Be2Mn (P63/mmc): calculated and measured properties

Lattice constant a
- calculated, PBEsol: 4.111 Å
- expt.: 4.23 Å (MgZn2 type (C14))
- expt.: 4.231 Å (MgZn2 type)
- expt.: 4.239 Å (hexagonal)

Lattice constant c
- calculated, PBEsol: 6.695 Å
- expt.: 6.909 Å (MgZn2 type)
- expt.: 6.92 Å (C14)
- expt.: 6.924 Å (MgZn2 type (C14))
- expt.: 6.91 Å (MgZn2 type (C14))

Density
- calculated, PBE: 4.75 g/cm³
- calculated, PBEsol: 4.946 g/cm³
- calculated, r2SCAN: 4.32 g/cm³
- expt.: 4.494 g/cm³ (X-ray density)